DFT results

Formula	Space group	Theory	E_form [eV atom⁻¹]
Ir2VTe2	Pnma	r2SCAN+rVV10	-0.3